Simulation summary

crystal, functional, remark, result
Mo2N on InP(110), r²SCAN with HSE06 band edges, this method failed its lab check, electron barrier 0.28 eV; hole barrier 1.06 eV
Cr in contact with Ga2AsSb(110), r²SCAN with HSE06 band edges, this method failed a lab check: a barrier's change between two contacts on one III–V crystal; this method failed a lab check: a barrier's change between two nitrides or other such compounds on Si or Ge, electron barrier -0.06 eV; hole barrier 0.48 eV
As2Te3(100) [C2/m] contacted by Pt(111) [Fm-3m], r²SCAN+rVV10 with HSE06 band edges, this method failed a lab check: a barrier's change between two metals on one substrate, electron barrier 0.29 eV; hole barrier 0.37 eV
Yb in contact with GaSb(100), r²SCAN with HSE06 band edges, this method failed a lab check: a barrier's change between two contacts on one III–V crystal; this method failed a lab check: a barrier's change between two nitrides or other such compounds on Si or Ge, electron barrier 0.22 eV; hole barrier 0.32 eV
Cr(110) bonded to MgO(110) (rock salt structure), r²SCAN+rVV10 with HSE06 band edges, -, electron barrier 2.53 eV
Y2Si2O7(110) [C2/m] contacted by LaNi2(100) [Fd-3m], r²SCAN+rVV10 with HSE06 band edges, this method failed a lab check: a barrier's change between two metals on one substrate, electron barrier 1.70 eV; hole barrier 4.92 eV
Pb(111) bonded to LaOBr(001) (matlockite structure), r²SCAN+rVV10 with HSE06 band edges, -, electron barrier 1.27 eV
CdSnAs2(101) [I-42d] contacted by IrO2(100) [P42/mnm], r²SCAN+rVV10 with HSE06 band edges, this method failed a lab check: a barrier's change between two metals on one substrate, electron barrier 0.12 eV; hole barrier 0.08 eV
Zn2SiO4(11-20) [R-3] contacted by V(110) [Im-3m], r²SCAN+rVV10 with HSE06 band edges, this method failed a lab check: a barrier's change between two metals on one substrate, electron barrier 1.52 eV; hole barrier 3.33 eV
"MoSi2 in contact with Si(110), with Se segregated at the interface", r²SCAN with HSE06 band edges, this method failed its lab check, electron barrier 0.28 eV; hole barrier 0.84 eV
Lu3Si5 in contact with ZnTe(110), r²SCAN with HSE06 band edges, this method failed a lab check: a barrier's change between two contacts on one III–V crystal; this method failed a lab check: a barrier's change between two nitrides or other such compounds on Si or Ge, electron barrier 0.99 eV; hole barrier 0.97 eV
Sc2S3(001) [Fddd] contacted by RuAl(110) [Pm-3m], r²SCAN+rVV10 with HSE06 band edges, this method failed a lab check: a barrier's change between two metals on one substrate, electron barrier 0.21 eV; hole barrier 1.72 eV
Cr(110) bonded to HfO2(101) (tetragonal zirconia structure), r²SCAN+rVV10 with HSE06 band edges, -, electron barrier 2.00 eV
IrO2 in contact with AlN(000-1), r²SCAN with HSE06 band edges, this method failed its lab check, electron barrier 4.32 eV; hole barrier 1.28 eV
4H-SiC–amorphous Hf0.9Ca0.1O1.9 interface, r²SCAN with hybrid band edges, a learned potential made the glass; this method failed a lab check: barrier for electrons, electron barrier 1.029 eV
LaPd3 on AlN(000-1), r²SCAN with HSE06 band edges, this method failed its lab check, electron barrier 2.48 eV; hole barrier 3.13 eV